Simulation summary

| Formula | Space group | Theory | K_0 [GPa] |
|---|---|---|---|
| Ga₃Hf₅ | #140 | PBEsol | 127 |